compound, symmetry, case, functional, remark, result, measured
Ag6AsPS8, #6, -, r2SCAN meta-GGA, doubtful: it includes the strain energy of another functional's geometry, mixing energy relative to Ag3PS4 and Ag3AsS4 in the Pmn21 structure 1.043 meV per atom, -
(110) zinc-blende aluminum nitride surface, -, 20.1 Å thick, revPBE+D3(BJ), doubtful: it includes the strain energy of another functional's geometry, E_surf 2.93 J/m², -
(11-20) AgAl surface, #166, 7.3 Å thick, PET-OMAD-S (machine-learned potential), -, E_surf 1.15 J/m², -
RuNiAl2, #123, -, DFT (PBE), -, density of electronic states g(E) within roughly 0.2 eV on either side of the Fermi level 0.351 states/eV per atom; mean magnitude of the group velocity on the Fermi surface 5.299 10⁵ m/s, -
SnSiGe2S8, #5, -, r2SCAN+rVV10, doubtful, conduction-band effective mass 0.53 m0, -
(010) Sc2GeHfO7 surface, #8, 4.4 Å thick, r2SCAN meta-GGA, -, E_surf 1.41 J/m², -
(001) B20 cobalt monogermanide surface, -, 6.9 Å thick, DFT (PBEsol), -, E_surf 1.60 J/m², -
(10-10) B4 magnesium oxide surface, -, 11.4 Å thick, DFT (PBE), doubtful: it includes the strain energy of another functional's geometry, E_surf 1.43 J/m², "MgO (Fm-3m): mean surface energy = 1 J/m² (298 K, in vacuum or inert gas)"
silicon carbide (SiC), #119, "(001) biaxial strain, ε∥ = +0.5%", DFT (PBE), -, a-axis length 3.112 angstrom; c 4.365 angstrom, -
CuPt-ordered In0.5Ga0.5Sb, #160, -, DFT-LDA, -, a-axis length 4.425 angstrom; c 21.76 angstrom, -
NiO, R-3m, "neutral O interstitial, 28-atom cell", PBEsol+U, -, total spin moment ms of the cell 0.000 Bohr magnetons; maximum site-projected spin moment 1.630 Bohr magnetons, -
GeBi2Te4, #160, "ultrathin sheet, 1 layer thick", r2SCAN+rVV10, doubtful, E_vac − E_CBM 4.16 eV, -